Computed values

Calculations on RuTiSi in Pnma with PBEsol (remark: doubtful: the average over energy may be far from the value at the Fermi level itself, and can even change the other way) yield a density of states within about 0.4 eV of the Fermi energy of 0.594 states/eV per atom.
With r2SCAN+D3(BJ), we obtain for Nb4Se3S5 in P3m1 a density of states within about 0.4 eV of the Fermi energy of 0.530 states/eV per atom and a configurational energy relative to the ordered Cm structure containing 58% unlike pairs of 1.446 meV atom⁻¹.